Simulation summary

- rhombohedral Sb (0001) on top of fluorite-type HgF2 (111): r2SCAN+rVV10 with HSE06 band edges (remark: this method failed a lab check: a barrier's change between two metals on one substrate) electron barrier -0.280 eV, hole barrier 2.76 eV
- cubic Fe (110)/cubic BeS (110) stack: r2SCAN+rVV10 shortest distance across 2.32 Å, interface dipole 0.608 eV
- Fm-3m BaF2(110) on F-43m InAs(110), fit 3: r2SCAN+rVV10 work of separation 0.325 J/m², shortest distance across 2.16 Å, interface dipole -2.08 eV
- Y3Ni2RuAl3 in P-62m: r2SCAN energy of formation -0.6 eV/atom
- L10 CoNi in P4/mmm: r2SCAN energy of formation 0.0 eV/atom
- perovskite YCrO3 (100)/cubic C (100) stack: r2SCAN+rVV10 work of separation 2.57 J/m², shortest distance across 1.42 Å, interface dipole -1.31 eV
- rhombohedral AlF3 (0001)/rhombohedral ZnPtF6 (01-12) stack: r2SCAN+rVV10 work of separation 0.882 J/m², shortest distance across 1.81 Å, interface dipole 1.99 eV
- a-GaLaO3–GaN interface: r2SCAN with hybrid band edges (remark: a learned potential made the glass) hole barrier 0.878 eV
- R-3m Ba3Nb2O8(0001) on Fd-3m ZnGa2O4(111): r2SCAN+rVV10 with HSE06 band edges valence offset (film less substrate) -1.27 eV, conduction offset (film less substrate) 0.504 eV
- orthorhombic BaSiO3 (001)/rock-salt LiI (110) stack: r2SCAN+rVV10 work of separation 0.634 J/m², shortest distance across 1.80 Å, interface dipole -1.66 eV
- Zr6CuSn2 in I4/mcm: r2SCAN+rVV10 bulk modulus 113 GPa
- hexagonal Cr2AlC (0001)/hexagonal Si3N4 (0001) stack: r2SCAN+rVV10 (remark: this method failed a lab check: work of separation) work of separation 4.11 J/m²
- Pm-3m TiIr3(110) on P42/mnm ZnF2(110): r2SCAN+rVV10 shortest distance across 1.95 Å, interface dipole -1.74 eV
- Amm2 KNbO3(010) on R3m BaTiO3(11-20): r2SCAN+rVV10 with HSE06 band edges valence offset (film less substrate) -0.151 eV, conduction offset (film less substrate) -0.527 eV
- Fm-3m Cu(111) on R-3m YOF(0001): r2SCAN+rVV10 shortest distance across 2.39 Å, interface dipole 0.846 eV
- Pd on AlP(001): r2SCAN interface energy -1.43 J/m²
- cubic CaS (100)/tetragonal LaCuOSe (102) heterojunction: r2SCAN+rVV10 with HSE06 band edges valence offset (film less substrate) -1.29 eV, conduction offset (film less substrate) -0.521 eV
- Fd-3m MgAl2O4(111) on Pna21 ZnGeN2(010): r2SCAN+rVV10 with HSE06 band edges valence offset (film less substrate) -1.25 eV, conduction offset (film less substrate) 2.75 eV
- Fm-3m NaCl(100) on I-43m Li3NbO4(100): r2SCAN+rVV10 work of separation 0.356 J/m², shortest distance across 2.53 Å, interface dipole 0.316 eV
- Fm-3m CaTe(100) on Ibam Ba2ZnSb2(010): r2SCAN+rVV10 work of separation 0.412 J/m², shortest distance across 3.51 Å, interface dipole 0.488 eV
- bcc Cr (111)/rhombohedral Al2O3 (0001) stack: r2SCAN+rVV10 shortest distance across 2.14 Å, interface dipole 1.20 eV
- F-43m CdSe(110) on Cmcm BaPdS2(110): r2SCAN+rVV10 with HSE06 band edges valence offset (film less substrate) -0.184 eV, conduction offset (film less substrate) 0.00370 eV
- rock-salt MgO (100)/orthorhombic Ba2ZnAs2 (010) heterojunction: r2SCAN+rVV10 with HSE06 band edges valence offset (film less substrate) -3.31 eV, conduction offset (film less substrate) 2.27 eV
- cubic V3Sn (110) on top of cubic C (110), fit 2: r2SCAN+rVV10 with HSE06 band edges (remark: this method failed a lab check: a barrier's change between two metals on one substrate) electron barrier 4.15 eV, hole barrier 1.16 eV
- TaWC2 in P-6m2: r2SCAN (remark: the magnetic order is undecided) net moment 0.1 μB/atom
- sillenite Bi12SiO20 (100)/monoclinic HfZrO4 (001) [ferroelectric hafnia (100)] heterojunction: r2SCAN+rVV10 with HSE06 band edges valence offset (film less substrate) 0.611 eV, conduction offset (film less substrate) -1.74 eV
- P6322 Ni3N(0001) on Fm-3m CdO(100): r2SCAN+rVV10 shortest distance across 1.99 Å, interface dipole 1.51 eV
- cubic PbS (111)/cubic Rb2PtCl6 (111) stack: r2SCAN+rVV10 work of separation 0.238 J/m², shortest distance across 3.29 Å, interface dipole -1.03 eV
- Amm2 BaTiO3(010) on I4/mmm Na2HgO2(001): r2SCAN+rVV10 work of separation 0.515 J/m², shortest distance across 2.21 Å, interface dipole 1.27 eV
- cubic LaNi2 (111) on top of hexagonal AlN (10-10), fit 2: r2SCAN+rVV10 with HSE06 band edges (remark: this method failed a lab check: a barrier's change between two metals on one substrate) electron barrier 2.86 eV, hole barrier 2.79 eV
- monoclinic As2Te3 (001)/trigonal Sm2O2S (01-11) stack: r2SCAN+rVV10 work of separation 0.529 J/m², shortest distance across 3.11 Å, interface dipole 0.0461 eV
- ZrSiTe/ML WSe2 junction: r2SCAN+rVV10 unrelaxed work of separation 0.292 J/m², spacing 3.59 Å, work function of the contact 4.91 eV, change of vacuum level on adding the sheet -0.00168 eV